| compound | symmetry | system | theory | V/N [Å3/atom] |
|---|---|---|---|---|
| NiScLaO4 | I4mm | at 2 GPa | PBEsol | 11.5 |
| Sn2GePb | Pmm2 | - | SCAN | 33.4 |
| ReSnS4 | P-6m2 | - | PBE+D3(BJ) | 19.6 |
| SnLi2Mn | Fm-3m | - | PBE | 16.6 |